We ran r2SCAN on Cu3IrO5 [P21] and found that its largest site-resolved magnetic moment is 0.57 μB, its saturation magnetic polarisation J<sub>s</sub> is 0.00 T, its Fermi-level spin polarization magnitude is 0.00 % and its energetic preference for ferromagnetism over the lowest-lying alternative ordering is -65 meV per magnetic atom.

When FeMoO4 [C2/m] (start: HSE06) is calculated with spin-polarised G₀W₀@HSE06, the onset of empty d states above E<sub>C</sub> in HSE06-based G0W0 is 0.00 eV.

When molybdenum nitride (Mo<sub>3</sub>N<sub>4</sub>) [P321, no. 150] is calculated with r2SCAN (remark: the magnetic order is undecided), the largest site-resolved magnetic moment is 0.41 μB, the saturation magnetic polarisation J<sub>s</sub> is 0.06 T and the Fermi-level spin polarization magnitude is 42 %.

We ran r2SCAN+rVV10 on copper platinum sulfide (CuPtS<sub>2</sub>) [Pmmm, no. 47] and found that its V/N is 18.2 Å3/atom.